Compound	Space group	Case	Functional	Remark	Result
the transition state of the gas-phase oxygen transfer TaHCp2 + N2O → TaH(O)Cp2 + N2	-	triplet path	ωB97X-D3(BJ)	-	N-O distance (breaking bond) 1.31 Å; N-O Mayer bond order (breaking bond) 1.14; Ta-O distance (forming bond) 2.49 Å; Ta-O Mayer bond order (forming bond) 0.38
β-Si3N4(0001) with 6.0 NH2 and 6.0 NH per nm²	-	band of the Si-N stretch of NH2 bonded to Hf and Si (mixed with the Si-N stretch of NH bonded to Hf and Si; symmetric Si-N stretch of N bonded to Hf and two Si; the higher in wavenumber of 2 such; 2 modes per cell) at the reacting site after the step N-H* + N-HfCl3* → (N)2HfCl2* + HCl (earlier: HfCl4 binds at N-H and loses Cl as HCl), 1.5 nm² cell	rev-vdW-DF2	not checked against measurements; the product may have lower forms	infrared intensity (per cell, field normal to the surface) 38 km/mol
cluster of 5 Mg atoms on the bare MgO(100) surface	-	lowest-energy 3D or upright configuration	r2SCAN+rVV10	-	shortest Mg-Mg distance within the cluster 2.90 Å; shortest distance to a surface O atom 2.07 Å; net Hirshfeld spin moment on the cluster 0.0 μB; adhesion energy against the free cluster frozen in this shape (positive if bound) 1.96 eV
amorphous In-Ga oxide (In:Ga = 2:1)	-	O atom (bonded to 3 In and 1 Ga; to 2 In and 1 Ga without the defect; 2.91 Å from the defect) at an O vacancy holding one H (charge +1; as H on metal; the missing O was bonded to 1 In and 2 Ga; nearest metals In at 1.6 Å, Ga at 1.9 Å, Ga at 3.2 Å, In at 3.2 Å and Ga at 3.3 Å)	HSE06 on r2SCAN geometries	such values missed their lab check; a learned potential made the glass; includes a lasting rearrangement of the glass	quadrupole coupling C_Q of ¹⁷O 2.34 MHz
gaseous ScCl2(SMe)	-	name: dichloro(methanethiolato)scandium	G0W0@ωB97X-D3(BJ)//ωB97X-D3(BJ)	not checked against measurements	binding energy of occupied level 1 (counted from the highest, with levels of like energy grouped) 9.7 eV; binding energy of occupied level 2 (counted from the highest, with levels of like energy grouped) 10.3 eV; binding energy of occupied level 3 (counted from the highest, with levels of like energy grouped) 11.7 eV; binding energy of occupied level 4 (counted from the highest, with levels of like energy grouped) 12.1 eV; binding energy of occupied level 5 (counted from the highest, with levels of like energy grouped) 12.5 eV; binding energy of occupied level 6 (counted from the highest, with levels of like energy grouped) 12.9 eV
a free-standing (100) film of 6 cation layers cut from antipolar orthorhombic (Pbca) Hf0.5Zr0.5O2	-	indexed on a 10.0 × 5.2 × 5.1 Å cell, Hf and Zr in alternate planes, with 3 H2O taken up on each face per 27 Å² cell	PBEsol on r2SCAN+rVV10 geometries	not checked against measurements; some molecules are loosely bound and turn easily; sensitive to the arrangement of H	magnitude of the difference between its faces' vacuum levels 0.00 eV
monoclinic HfO<sub>2</sub>(001) hydroxylated to 7.6 bridging OH/nm²	-	reaction O-H* + (O)2Zr(NMe2)2* → (O)3Zr(NMe2)* + HNMe2 (later ligand exchange; following O-H* + Zr(NMe2)4 → O-Zr(NMe2)3* + HNMe2 and then O-H* + O-Zr(NMe2)3* → (O)2Zr(NMe2)2* + HNMe2; the grafted Zr is bonded to three O of the surface), computational cell spanning 1.06 nm^2	HSE06-D3(BJ)//r2SCAN+rVV10	-	calculated gap of the thin slab with its surface states (before the step) 4.51 eV; highest occupied level of the slab (before the step, relative to vacuum) -5.70 eV; lowest unoccupied level of the slab (before the step, relative to vacuum) -1.18 eV; calculated gap of the thin slab with its surface states (at the transition state) 3.73 eV
BH<sub>2</sub>* on F-precovered Ir(211), 12.8 F nm⁻²	-	periodic surface cell of 1.09 square nanometres	rev-vdW-DF2	this method missed its lab check on clean surfaces; a bond is so stretched that an adsorbate may be little more than its pieces; the layer rearranges into a higher form than its reference, and a lower one may exist; an adsorbed state may be short-lived	change in adsorption energy from the clean surface (positive if weaker) 0.59 eV
theta-alumina	-	fluorine-hafnium pair (F<sub>O</sub>–Hf<sub>Al</sub>), charge -1, spin 1/2, on the O site with 3 Al at a mean 1.83 Å and the Al site with 6 O at a mean 1.93 Å, about C1 symmetry, nucleus: O with 3 Al at 1.79 to 2.03 Å and 1 Hf at 2.19 Å, 2.19 Å from the atom with the most spin	r2SCAN on HSE06 geometries	in a test radical the isotropic part was over 25% off the all-electron value	isotropic ¹⁷O hyperfine coupling a -24.5 MHz; axial ¹⁷O hyperfine coupling b (A∥ = a + 2b) -6.64 MHz
4H-silicon carbide	P6<sub>3</sub>mc	beryllium-germanium pair (Be<sub>Si</sub>–Ge<sub>Si</sub>), 4H polytype, charge -1, spin 1/2, on the hexagonal site of Si and the hexagonal site of Si, about C1 symmetry, nucleus: Si with 4 C at 1.86 to 1.90 Å, 1.86 Å from the atom with the most spin	DD-PBE0 on HSE06 geometries	the isotropic part lacks core polarization	isotropic ²⁹Si hyperfine coupling a 25.1 MHz; axial ²⁹Si hyperfine coupling b (A∥ = a + 2b) -1.38 MHz
beta-Ga2O3	C2/m	C on O's site next to a vacancy of O, on the O site with 3 Ga neighbours at a mean 1.91 Å and the O site with 4 Ga neighbours at a mean 2.01 Å, net spin 1 μB at charge +1 and 0 μB at charge 0, in a metastable form at charge +1	HSE06 + one-dimensional multiphonon theory	one charge is never the lowest (negative U); other routes probably dominate; depends on where the coupling is taken; such values missed their lab check badly, and real capture can be far faster	direct multiphonon capture cross-section at 300 K (electron capture at charge +1) 2.4e-16 cm²; direct multiphonon capture cross-section at 150 K (electron capture at charge +1) 3.1e-16 cm²; direct multiphonon capture cross-section at 450 K (electron capture at charge +1) 2.1e-16 cm²; direct multiphonon capture coefficient at 300 K (electron capture at charge +1) 5.3e-09 cm³/s; activation energy of the capture cross-section near 300 K (electron capture at charge +1) -0.01 eV
unpassivated germanium (100) in the p(2×2) tilted-dimer structure	-	C atom (bonded to O and Co; one of 5 alike) of intact adsorbed dicobalt hexacarbonyl tert-butylacetylene, adsorbed at an areal density of 0.78/nm²	PBEsol ΔSCF on r2SCAN+rVV10 geometries	its lab check passed, but had no case like this; partly dissociated, with a bond stretched by over 18%; less sure, as electrons probably drifted into a level that the hole pulls down	core-level C 1s binding energy (from the vacuum level of the adsorbate-free surface, calibrated to one measured line) 291.92 eV
MgSiO<sub>3</sub> (amorphous)	-	reaction Mg-O + NH3 → Mg-NH2 + H-O of one molecule with one Mg-O bond, one representative bond (d = 2.09 Å), attacked Mg with 5 O neighbours, leaving O with 1 Si and 3 Mg neighbours at 91°, 95°, 104° to the bond, pre-reaction complex	r2SCAN+rVV10	a learned potential made the glass; other bonds change too	Bader charge of the attacked Mg 1.69 e; Bader charge of the leaving O -1.65 e; Bader charge of the molecule's N -1.46 e; Bader charge of the transferred H 0.44 e
otherwise H-terminated Si(001)-(2×1)	-	reaction F* + H* → HF(g) (recombinative desorption) at facing atoms of two dimer rows (Si-F and Ge-H), computational cell spanning 2.36 nm^2	r2SCAN+rVV10	-	zero-point correction to the activation barrier -0.07 eV
In-Ga-Zn oxide (amorphous, 2:3:1 metal atomic ratio)	-	Ga atom (bonded to 4 O; 2.98 Å from the defect) at an O vacancy holding one H (charge +1; as H on metal; the missing O was bonded to 1 In, 2 Ga and 1 Zn; nearest metals Ga at 2.0 Å, Zn at 2.1 Å, In at 2.3 Å, Ga at 2.4 Å and Ga at 3.4 Å)	DFT (r2SCAN)	such values missed their lab check; a learned potential made the glass; includes a lasting rearrangement of the glass	quadrupole coupling C_Q of ⁷¹Ga -12.0 MHz; field-gradient asymmetry η 0.41
amorphous GaZnO_x (Ga/Zn = 2/1)	-	Ga atom (with a share of the trapped electrons; neighbours O at 1.90, 1.92 and 1.93 Å; nearest metal Ga at 2.42 Å; 1.61 Å from the defect) at an O vacancy with one H 3.6 Å away (charge -1; as H on metal; the missing O was bonded to 2 Ga and 1 Zn; the metals nearest to the vacant site are Ga at 1.5 Å, Ga at 1.6 Å, Zn at 2.1 Å, Ga at 3.2 Å and Ga at 3.2 Å)	DFT (r2SCAN)	a learned potential made the glass; metals trap two of the electrons; includes a lasting rearrangement of the glass	gain of s electrons in the atom's sphere (relative to the same atom without the defect) 0.10
amorphous SnO2	-	reaction Sn-O + H2 → Sn-H + H-O of one molecule with one Sn-O bond, at one 2.05 Å bond picked for a low transition state, with the attacked Sn bonded to 5 O, and the leaving O to 3 Sn at angles of 102° and 131° to the bond, in the product	r2SCAN+rVV10	a learned potential made the glass; other bonds change too; reducing the cations instead may be far more favourable; the attacked bond doesn't fully break	distance from the attacked Sn to the leaving O 2.09 Å; distance from the attacked Sn to the molecule's attacking H 1.74 Å; distance from the molecule's attacking H to the transferred H 3.00 Å; distance from the leaving O to the transferred H 1.09 Å
a Si dangling bond (backed by two C and one O) near the interface of SiO2 on 3C-SiC(001)	-	0.8 Å into the 3C-SiC from interface 1, total charge +1, reaction: Si-H + H in a bond of the channel → bare Si + H2	HISS + transition-state theory with a kT/h prefactor	one path at one site in one model; the bonds that change differ from those named; an end point may not be fully relaxed; more than one step, with one saddle converged; the same calculation in HSE06 missed its lab check	log10 of the zero-point-corrected forward rate per second (at 125 °C) -7.4; log10 of the zero-point-corrected forward rate per second (at 400 °C) 1.1; log10 of the zero-point-corrected reverse rate per second (at 125 °C) -4.7; log10 of the zero-point-corrected reverse rate per second (at 400 °C) 2.7
gaseous Hf(OH)	-	name: hydroxohafnium	binary-encounter-Bethe (BEB) theory on G0W0 levels//ωB97X-D3(BJ)	not checked against measurements	electron-impact ionization rate coefficient (Maxwellian electrons, kT = 2 eV) 2.5e-15 m³/s; electron-impact ionization rate coefficient (Maxwellian electrons, kT = 3 eV) 1e-14 m³/s; electron-impact ionization rate coefficient (Maxwellian electrons, kT = 5 eV) 3.5e-14 m³/s; electron-impact ionization rate coefficient (Maxwellian electrons, kT = 10 eV) 1.1e-13 m³/s
In-Ga-Zn oxide (amorphous, 5:1:6 metal atomic ratio)	-	Zn atom (neighbours O at 1.93, 1.94, 1.96 and 1.98 Å; nearest metal Zn at 2.81 Å), non-defective cell, melt-quench realization 7	HSE06 ΔSCF on r2SCAN geometries	not checked against measurements; a learned potential made the glass	core-level Zn 2p binding-energy shift (relative to its element's mean in the defect-free film) -0.10 eV
Al3Sc	Pm-3m	randomly placed interstitial B atoms, 5.8 per 100 lattice sites	r2SCAN on PBEsol geometries	-	density of states at the Fermi level 0.33 states/(eV atom)
the reactant complex of the gas-phase protolysis MoH2(EtCp)2 + HCOOH → MoH(EtCp)2(HCOO) + H2	-	singlet	ωB97M-V//ωB97X-D3(BJ)	not checked against measurements	enthalpy at 298 K relative to the separated reactants -40.1 kJ/mol
trigonal ditantalum nitride (Ta<sub>2</sub>N)	P-3m1	unsupported nanowire of diameter 0.82 nm with its axis along [10-10], made, 21 atoms per unit cell, composition Ta<sub>14</sub>N<sub>7</sub>	DFT (r2SCAN)	magnetic here, unlike the bulk, perhaps spuriously; another spin state competes	largest atomic magnetic moment 0.30 μB; lowest atomic magnetic moment (negative if opposed to the largest) -0.05 μB; net sum of the atomic magnetic moments (per 21-atom cell) 1.24 μB
interstitially dissolved N in the subsurface region of Ti<sub>5</sub>Si<sub>3</sub>(0001) terminated by Si and Ti	-	least tightly bound of 5 adsorbed N per cell (10.4 per nm²), incorporated at its most favorable site 2.15 to 4.3 Å into the slab, with the others kept on the surface	rev-vdW-DF2	metastable, as a structure with one of the layer's atoms under the surface lies lower	vibrational frequency of N in the fixed host (lowest of three modes) 462 cm⁻¹; vibrational frequency of N in the fixed host (middle of three modes) 477 cm⁻¹; vibrational frequency of N in the fixed host (highest of three modes) 501 cm⁻¹